Simulation summary

crystal	case	functional	remark	result
pristine W(110)	reaction WF6 → WF5* + F* at a full inhibitor layer of acetylacetone (enol) (bound by Hacac → C5H7O2* + ½ H2; 2.7 per nm²), less one molecule per cell,, 1.48 nm² cell, gas at 10 Pa	transition-state theory on rev-vdW-DF2//r2SCAN+rVV10	not checked against measurements; an unconfirmed saddle; with estimated vibrations	log10 of the site-normalized net reaction rate in s⁻¹ at 250 °C, with competing channels neglected 4.1; log10 of the site-normalized net reaction rate in s⁻¹ at 400 °C, with competing channels neglected 4.1; log10 of the site-normalized net reaction rate in s⁻¹ at 550 °C, with competing channels neglected 4.0
TiN(111) capped by 1 ML O in the next-layer N positions, with one in three O bearing H	reaction O-H* + Ru(PhEt)(Et-chd) → O-Ru(Et-chd)(PhEt·H)* (Ru(PhEt)(Et-chd) = (1-ethyl-1,4-cyclohexadiene)(ethylbenzene)ruthenium), 0.93 nm² cell, gas at 10 Pa	transition-state theory on optB88-vdW//r2SCAN+rVV10	r2SCAN+rVV10 missed its lab check on sticking probabilities; a higher saddle may lie on the way; a structure isn't fully relaxed; crowded by its periodic images; the path runs on past a lower product; the product can fall back, so it assumes a further step that takes 1 s; with estimated vibrations	log10 of the site-normalized net reaction rate in s⁻¹ at 150 °C, with competing channels neglected -15.1; log10 of the site-normalized net reaction rate in s⁻¹ at 250 °C, with competing channels neglected -13.0; log10 of the site-normalized net reaction rate in s⁻¹ at 350 °C, with competing channels neglected -13.5; log10 of the site-normalized net reaction rate in s⁻¹ at 450 °C, with competing channels neglected -14.0
amorphous HfO2 surface bearing 6.7 OH groups per nm²	reaction O-H* + Hf(NEtMe)4 → O-Hf(NEtMe)3* + HNEtMe (Hf(NEtMe)4 = tetrakis(ethylmethylamido)hafnium) at a full inhibitor layer of bis(dimethylamino)dimethylsilane (bound by SiMe2(NMe2)2 + H* → SiC4H12N* + C2H7N; 1.7 per nm²), 1.19 nm² cell, gas at 10 Pa	transition-state theory on HSE06-D3(BJ)//r2SCAN+rVV10	not checked against measurements; a surface atom is drawn up, over an unknown barrier; an unconfirmed saddle; one patch of a glass that a learned potential made; with estimated vibrations	log10 of the site-normalized net reaction rate in s⁻¹ at 150 °C, with competing channels neglected -14.2; log10 of the site-normalized net reaction rate in s⁻¹ at 250 °C, with competing channels neglected -12.6; log10 of the site-normalized net reaction rate in s⁻¹ at 350 °C, with competing channels neglected -11.4
bare Cu(110)	reaction MoO2Cl2 → MoO2Cl* + Cl*, 1.08 nm² cell, gas at 10 Pa	transition-state theory on optB88-vdW//r2SCAN+rVV10	r2SCAN+rVV10 missed its lab check on sticking probabilities; a structure isn't fully relaxed; an upper limit; no saddle was found	log10 of the site-normalized net reaction rate in s⁻¹ at 150 °C, with competing channels neglected 4.3; log10 of the site-normalized net reaction rate in s⁻¹ at 250 °C, with competing channels neglected 4.2; log10 of the site-normalized net reaction rate in s⁻¹ at 350 °C, with competing channels neglected 3.6; log10 of the site-normalized net reaction rate in s⁻¹ at 450 °C, with competing channels neglected 1.4
SiO2(101) (α-cristobalite, 4.9 surface Cl/nm²)	reaction MoCl5 → MoCl4* + Cl* (opening one of the surface's Si-O bonds), 1.63 nm² cell, gas at 10 Pa	transition-state theory on HSE06-D3(BJ)//r2SCAN+rVV10	r2SCAN+rVV10 missed its lab check on sticking probabilities; a lower path may exist; the product can fall back, so it assumes a further step that takes 1 s; with estimated vibrations	log10 of the site-normalized net reaction rate in s⁻¹ at 150 °C, with competing channels neglected -35.0; log10 of the site-normalized net reaction rate in s⁻¹ at 250 °C, with competing channels neglected -28.6; log10 of the site-normalized net reaction rate in s⁻¹ at 350 °C, with competing channels neglected -24.2; log10 of the site-normalized net reaction rate in s⁻¹ at 450 °C, with competing channels neglected -21.9
Ru(0001) with O adatoms occupying 25% of the hcp hollow sites in a (2×2) array	reaction Ru(EtCp)2 → C14H17Ru* + H* (by C-H scission, on the surface's metal atoms; Ru(EtCp)2 = bis(ethylcyclopentadienyl)ruthenium) at a full inhibitor layer of (dimethylamino)trimethylsilane (bound by SiMe3(NMe2) → SiC3H9* + C2H6N*; 1.1 per nm²), less one molecule per cell,, 1.76 nm² cell, gas at 10 Pa	transition-state theory on optB88-vdW//r2SCAN+rVV10	not checked against measurements; assumes that the H is carried off; with estimated vibrations	log10 of the site-normalized net reaction rate in s⁻¹ at 150 °C, with competing channels neglected 4.2; log10 of the site-normalized net reaction rate in s⁻¹ at 250 °C, with competing channels neglected 4.1; log10 of the site-normalized net reaction rate in s⁻¹ at 350 °C, with competing channels neglected 4.1